PBEsol on r2SCAN+rVV10 geometries gives a free-standing (001) slab of antipolar orthorhombic (Pbca) ZrO2 with 6 cation layers (indexed on a 10.1 × 5.3 × 5.1 Å cell, with 2 × (O replaced by 2 F) on each face per 53 Å² cell) (remark: not checked against measurements) a surface energy per unit area (mean of both faces, relative to the crystal and free HF and H2O at 0 K) of -0.02 J/m2, an E_rel w.r.t. bulk monoclinic P21/c, HF(g) and H2O(g) at 0 K of 35.4 meV per cation, a bulk energy difference ΔE, parent phase minus monoclinic (P21/c) phase of 41.0 meV per cation and a magnitude of the vacuum potential step across the slab of 0.00 eV.
HSE gives vanadium (V, which isn't a vacancy) on Si's site next to interstitial H in 4H-SiC [P63mc] (4H polytype, charge -1, spin 1/2, on the hexagonal site of Si, about Cs symmetry, nucleus: Si with 4 C at 1.87 to 1.92 Å and 1 H at 1.92 Å, 2.98 Å from the atom with the most spin, mean of 2 alike) (remark: a mean over unlike nuclei or directions; the isotropic part lacks core polarization) a Si-29 contact hyperfine constant of -25.8 MHz and an anisotropic HF interaction constant b for ²⁹Si (defined by A∥ = a + 2b) of -1.45 MHz.
r2SCAN+rVV10 gives antipolar Pbca-Hf0.5Zr0.5O2 with 6.25% of the host cations replaced by strontium and 6.25% by tungsten (stress-free, one quasi-random Hf14Zr14Sr2W2O64 cell) a mean Bader charge on Sr atoms of 1.59 e, a mean Bader charge on Hf atoms of 2.73 e, a mean Bader charge on Zr atoms of 2.69 e, a mean Bader charge on W atoms of 3.14 e and a mean Bader charge on O atoms of -1.33 e.
r2SCAN+rVV10 predicts that a C atom (in C3H8N; bonded to 3 H and N) of reacted Ti(NEtMe)4 (split into C9H24N3Ti (on Si and Ti) and C3H8N (on Ti)) on clean C54 TiSi2(001) surface (coverage 0.64 per nm²) (remark: the thin slab distorts; the surface is metastable, as it has a lower form; other products may be lower) has a minimum bond distance r_min(C–H) of 1.09 Å, a maximum bond distance r_max(C–H) of 1.10 Å, a r(C-N) of 1.45 Å and a height above the topmost non-hydrogen atom of the adsorbate-free surface of 2.6 Å.
LC-ωPBE-D3(BJ)/SMD//B3LYP-D4 gives aqueous-phase scission of the indium–phosphorus bond in In(OH)2(H2O)-PH2 (a molecular model for InP) by the OH⁻ ion (1 further explicit water, etchant at 1 mol/L, an alternative to the lowest path found, hydrolysis) (remark: this method missed its lab check; the vibrations don't confirm a saddle; the metal has fewer neighbors than in many solids, so may react far more easily than its film; the metal may hold too few waters; with so few waters the barrier may be far off; ωB97M-V's barriers on metals are below measured ones) a largest free energy barrier at 25 °C measured from the reactants or any preceding minimum of 107.6 kJ mol⁻¹.
r2SCAN+rVV10//rev-vdW-DF2 predicts that the splitting of surface-bound NH3 into surface-bound NH2 and H on the molybdenum (110) surface already carrying 2.3 ethylcyclopentadienyl ligands per square nanometer (1.75 nm² cell) (remark: the same calculation in rev-vdW-DF2 missed its lab check on clean surfaces' barriers; any barrier to entering the layer is left out) has an E_TS relative to the gas-phase reactant of -0.02 eV.
B2GP-PLYP-D3(BJ)//ωB97X-D3(BJ) predicts that the gas-phase dissociative ionization e⁻ + Hf(OMe)4(PMe3) → Hf(OMe)3(PMe3)⁺ + OCH3 + 2 e⁻ (remark: not checked against measurements) has a minimum energy thermochemically required for the reaction at 0 K of 8.90 eV.
PBEsol ΔSCF on r2SCAN geometries gives the In-Sn pair (In(Ga)–Sn(Ga)) in β-Ga2O3 (charge +1, on the Ga site with 6 O at 1.94 to 2.07 Å, atom: Sn with 6 O at 2.01 to 2.11 Å, part of the defect) (remark: such values missed their lab check, which had only other elements) a Sn 3d BE shift referenced to the tin-on-gallium defect with charge +1 of 0.01 eV.
HSE06 on r2SCAN geometries predicts that Si3Ge (P-4m2) with a substitutional O concentration of 7.5×10²⁰/cm³ (2.08% of Si lattice sites) (ordered alloy, periodic array of neutral dopants, site beside 2 Si and 2 Ge, at the undoped r2SCAN lattice, site symmetry mm2, no spin-orbit coupling) (remark: not checked against measurements; one dopant per cell can't show mixed charge states) has a number of free charge carriers in the host bands per impurity atom of 0.00.
LAK on r2SCAN geometries gives a Ga atom (bonded to 4 O; 3.14 Å from the defect) at an O vacancy (charge +2; the missing O was bonded to 1 In, 1 Ga and 1 Zn; nearest metals Zn at 1.9 Å, In at 2.2 Å, Zn at 2.5 Å, Ga at 3.1 Å and Zn at 3.4 Å) in amorphous phase of InGaZnO4 (270 K/ps quench) (remark: such values missed their lab check; a learned potential made the glass; includes a lasting rearrangement of the glass) a ⁷¹Ga C_Q of -21.2 MHz.
HSE06 on r2SCAN geometries gives an O atom (bonded to 3 In and 1 Ga; 2.97 Å from the defect) at an O vacancy holding one H (charge -1; as H on metal; the missing O was bonded to 2 In and 2 Ga; nearest metals Ga at 1.8 Å, In at 2.3 Å, In at 2.6 Å, Ga at 3.4 Å and Ga at 3.5 Å) in amorphous ternary oxide containing indium and gallium in a mole ratio of 3 to 1 (remark: such values missed their lab check; a learned potential made the glass; the structure isn't a minimum in HSE06; it may ionize in a larger cell; metals trap two of the electrons, and in HSE06 such forms are almost never as stable as charge +1; includes a lasting rearrangement of the glass; the sign means little, as η is near 1) a ¹⁷O quadrupolar coupling constant C_Q of -3.05 MHz.
RPBE//rev-vdW-DF2 predicts that Si2H6* dissociation to 2 SiH3* on Mo3Si(110) (Si-terminated) with a preadsorbed PF3 coverage of 3.7 nm⁻² (1.35 nm² cell) (remark: the layer rearranges into a higher form than its reference, and a lower one may exist; the saddle is mainly another motion than the bond's breaking; the reactant is unbound in this method, so this means little) has an activation energy (E_a) relative to the adsorbed reactant state of 0.29 eV.
r2SCAN with HSE06 band edges predicts that Se replacing O in ordered PbZr0.5Ti0.5O3 [#160] (on the 9b site with 1 Ti + 1 Zr neighbours at a mean 2.05 Å, in the growth that favours it most, with chemical potentials relative to the elements of -0.32 eV for Se and -1.47 eV for O) (remark: a lower state may be missing; an unsure finite-size correction; not checked against measurements) has an energy of formation for net charge +6 with the electron chemical potential at the VBM of -4.39 eV.
r²SCAN gives Ti replacing La in hexagonal La2O3 (net spin 0 μB at charge -1 and 1 μB at charge -2) (remark: the spin is unsure; a lower electronic state was found; the host also self-traps holes; such energies were too low in their lab check) a vertical PL energy, valence band hole captured by the defect at q = -2 of 3.21 eV.
r2SCAN+rVV10 + harmonic transition-state theory on rescaled rev-vdW-DF2 geometries and vibrations gives outward diffusion of B at the Si-terminated NiSi2(111) surface (2.0 B atoms/nm², from its most stable site up to 2.58 Å deep to that on the surface) (remark: not checked against measurements; a host atom moved far off its site; metastable, as a structure with a displaced host atom lies lower; a lower route may have been missed; a lower minimum on the inner side makes the barrier from there higher; rough, as the saddle is mainly a motion of other atoms; the saddle leads to a state with a displaced host atom) a decadic logarithm of the 200 °C rate coefficient in s⁻¹ of 8.5, a decadic logarithm of the 300 °C rate coefficient in s⁻¹ of 9.3 and a decadic logarithm of the 400 °C rate coefficient in s⁻¹ of 9.9.
rev-vdW-DF2 on r2SCAN+rVV10 geometries gives the reaction Si-N + CH3OH → Si-OCH3 + H-N of one molecule with one Si-N bond in SiOCN glass (H atomic fraction 11%, model stoichiometry Si40O40N18C10H14) (at one 1.75 Å bond picked for a low product, with the attacked Si bonded to 2 O and 2 N, and the leaving N to 3 Si at angles of 125° and 126° to the bond) (remark: barely checked against measurements; the glass is a bond-switching model; probably about 0.2 eV too low, to judge by coupled cluster on molecules) a ΔE‡ (relative to the separated gas molecule and glass) of 0.83 eV and an activation barrier ΔE‡ referenced to the molecule's most stable precursor state at the bond of 1.59 eV.
r²SCAN predicts that polar orthorhombic (Pca21) HfO2 with Er on 6.25% of the cation sites and compensating vacancies on 1.56% of the O sites (clamped to the polar phase's (001) plane at -2% biaxial strain, in its own lowest orientation, one quasi-random Hf30Er2O63 cell) (remark: not checked against measurements) has a min(a_pc, b_pc, c_pc) of 4.943 Å, an intermediate edge length of the pseudocubic cell of 5.155 Å and a max(a_pc, b_pc, c_pc) of 5.281 Å.
LAK on r2SCAN geometries gives an O atom (bonded to 4 In; 3.71 Å from the defect) at an O vacancy (charge +2; the missing O was bonded to 2 In and 2 Zn; nearest metals Zn at 2.1 Å, In at 2.4 Å, Zn at 2.5 Å, In at 2.7 Å and In at 3.2 Å) in amorphous In-Zn oxide (In:Zn = 2:1) (remark: such values missed their lab check; a learned potential made the glass; the sign means little, as η is near 1) a ¹⁷O quadrupolar coupling constant C_Q of -1.88 MHz.
HSE gives an interstitial Pt atom in wurtzite GaN (charge +3, spin 1/2, about C1 symmetry, nucleus: Ga with 4 N at 1.82 to 2.22 Å, 1 Pt at 2.40 Å and 2 Ga at 2.63 to 2.73 Å, 2.4 Å from the atom with the most spin) (remark: this charge is never the stable one; the isotropic part lacks core polarization) an A_iso(⁶⁹Ga) of -72.3 MHz and an axial hyperfine coupling constant b of ⁶⁹Ga (with A∥ = a + 2b) of 4.10 MHz.
DD-PBE0 on HSE06 geometries predicts that Al on Zr's site next to interstitial H in HfZrO4 [Pc] (polar orthorhombic phase, Hf and Zr in alternate (001) planes, charge -1, spin 1/2, about C1 symmetry, nucleus: Al with 6 O at 1.88 to 2.04 Å, part of the defect, 3.91 Å from the atom with the most spin) (remark: this charge is never the stable one; the isotropic part lacks core polarization) has an isotropic hyperfine parameter a for ²⁷Al of 1.10 MHz and a ²⁷Al dipolar hyperfine coupling b (A_∥ = a_iso + 2b) of 0.31 MHz.
PBEsol ΔSCF on HSE06 geometries predicts that a Si atom (bonded to 3 O at 1.65 to 1.68 Å and 1 Si at 2.38 Å; 1.3 Å from the defect's centre; 1.5 Å into the amorphous SiO2 from the interface) at an O vacancy (charge -1; spin moment 1 μB; 0.4 Å into the amorphous SiO2 from the interface) in a stack of SiO2 on Si3N4 (remark: atoms' shifts narrowly missed their lab check; one small model of the interface; the mean of any spin-split line; the carrier is trapped on other atoms nearby; the frozen core made Si's shifts 12% too large in test molecules) has a Si 2p BE shift vs. the same atom without the defect of -1.46 eV.
r²SCAN gives V-doped SiGe (F-43m, 7.3×10²⁰ cm⁻³, 3.12% of Si sites substituted) (ordered alloy, periodic array of neutral dopants, at the undoped r2SCAN lattice, no spin-orbit coupling) (remark: not checked against measurements) a L-valley energy relative to the conduction band minimum in the undoped host of 0.421 eV and a change with doping in the height of the L valley above the conduction band edge of 0.011 eV.
RPBE on rescaled rev-vdW-DF2 geometries gives H migration toward the Al-terminated (110) face of Al3Ta from below (1.4 H atoms/nm², from its most stable site 2.15 to 5 Å deep to that up to 2.15 Å deep) (remark: not checked against measurements) a zero-point-exclusive overall barrier height of 0.34 eV.
binary-encounter-Bethe (BEB) theory on G0W0 levels//ωB97X-D3(BJ) gives gaseous InMe2(OMe) (name: methoxodimethylindium) (remark: not checked against measurements) a total electron-impact ionization cross section Q_ion(10 eV) of 0.121 Å², a total electron-impact ionization cross section Q_ion(12 eV) of 0.822 Å², a total electron-impact ionization cross section Q_ion(15 eV) of 2.33 Å², a total electron-impact ionization cross section Q_ion(20 eV) of 5.83 Å², a total electron-impact ionization cross section Q_ion(30 eV) of 10.8 Å² and a total electron-impact ionization cross section Q_ion(50 eV) of 15.1 Å².
r²SCAN gives the As-O pair (As on Si's site and O off-centre on a vacant Ni site) in NiSi [#62] (MnP type structure, 96-site supercell, 4.28 Å apart, on lattice sites 3.93 Å apart, sharing no host neighbours, O beside 3 Si) a V_rel(pair) − ΣV_rel(isolated defects) of -0.1 Å³, a largest shift in position of any host atom of 0.33 Å, a q_Bader(As) of -0.09 e, a minimum As-Ni distance of 2.27 Å, an offset Δr(As) from the lattice site of 0.07 Å and a q_Bader(O) of -1.73 e.
r2SCAN+rVV10 predicts that a surface N atom (bonded to H and 2 Hf, and to Mo of the adsorbate; 0.1 Å above the adsorbate-free surface's top heavy atom) beside the adsorbed product of the step N-H* + MoO2Cl2 → N-MoO2Cl* + HCl on aminated monoclinic HfO2(001), with 3.8 bridging NH2 and 3.8 bridging OH per nm² (coverage 0.95 per nm²) (remark: the surface is metastable, as it has a lower form; the product may have lower forms) has a r(N-H) of 1.02 Å, a minimum bond distance r_min(N–Hf) of 2.29 Å, a maximum bond distance r_max(N–Hf) of 2.34 Å and a distance from surface N to the bonded Mo atom of the adsorbate of 1.96 Å.
HSE06 on r2SCAN geometries gives an O atom (bonded to 3 In and 1 Zn; 2.58 Å from the defect) at an O vacancy (charge +2; the missing O was bonded to 2 In, 1 Ga and 1 Zn; nearest metals In at 2.3 Å, In at 2.6 Å, Zn at 2.7 Å, Ga at 2.7 Å and In at 3.4 Å) in amorphous indium gallium zinc oxide with an atomic ratio of In:Ga:Zn = 2:3:1 (remark: such values missed their lab check; a learned potential made the glass) a ¹⁷O quadrupolar coupling constant C_Q of -1.90 MHz.
r²SCAN gives MgZnO2 (Pmc21) with Mo on 12.5% of the Mg sites (2.6×10²¹ cm⁻³) (ordered alloy, periodic array of neutral dopants, at the undoped r2SCAN lattice, site symmetry 1, no spin-orbit coupling) (remark: not checked against measurements; the host is distorted throughout the cell; another form is close in energy, and other methods may prefer it; one dopant per cell can't show mixed charge states) a number of free charge carriers in the host bands per impurity atom of 0.00.
binary-encounter-Bethe (BEB) theory on G0W0 levels//ωB97X-D3(BJ) predicts that gaseous AuCl(NH3) (name: amminechlorogold) (remark: not checked against measurements) has a k_ion (Maxwellian electrons, k_BT = 2 eV) of 6.5e-16 m³/s, a k_ion (Maxwellian electrons, k_BT = 3 eV) of 4.6e-15 m³/s, a k_ion (Maxwellian electrons, k_BT = 5 eV) of 2.5e-14 m³/s and a k_ion (Maxwellian electrons, k_BT = 10 eV) of 1.1e-13 m³/s.
DFT-LDA predicts that monoclinic (P21/c) ZrO2 with Al on 6.25% of the cation sites and H on 3.12% of the anion sites (stress-free, one quasi-random Zr30Al2O62H2 cell) (remark: not checked against measurements) has a tr(ε_∞)/3 of 5.22.
harmonic transition-state theory on RPBE//rev-vdW-DF2 gives the reaction RhF5* → RhF4* + F* on Si-terminated MnP-type RhSi(011) (axes b < a < c) precovered with 7.6 F per nm² (1.58 nm² cell) (remark: the surface itself rearranges; the layer rearranges into a higher form than its reference, and a lower one may exist; an adsorbed state may be short-lived; the search may have missed a lower arrangement of the layer) a log10(k_1/s⁻¹), forward step, T = 200 °C of 12.1, a log10(k_1/s⁻¹), forward step, T = 300 °C of 12.2 and a log10(k_1/s⁻¹), forward step, T = 400 °C of 12.3.
RPBE predicts that an adsorbed Mn monomer on compressively strained Ru(0001) (3%, biaxial) (remark: the same calculation in r2SCAN+rVV10 missed its lab check on metal adatoms) has an energy of adsorption from the free atom (negative for stable adsorption) of -2.967 eV.